* Hg5CdTe6 (space group P3m1), neutral Te vacancy (V_Te) (site 4 of 6), 36-atom cell, chemical potentials of the pure elements: r2SCAN+D3(BJ)-ATM+SOC (remark: doubtful: it includes the strain energy of another functional's geometry) ΔEf 1.70 eV
* CaIn5O8 (space group F-43m), neutral O vacancy (next to 1 Ca and 3 In), 56-atom cell, from the pure elements: LDA (remark: doubtful: it includes the strain energy of another functional's geometry) ΔEf 4.80 eV
* Al3Co (space group Cmcm), neutral Al vacancy (V_Al) (12-fold site), 24-atom simulation cell, Co-rich chemical potentials: r²SCAN (remark: doubtful: the cells may be in different spin or electronic states, so their differences needn't come from the stated change) ΔEf 1.35 eV
* Ti4ZnN2 (space group Cmcm), neutral Zn vacancy, 42-atom cell, from the pure elements: PBEsol ΔEf 1.63 eV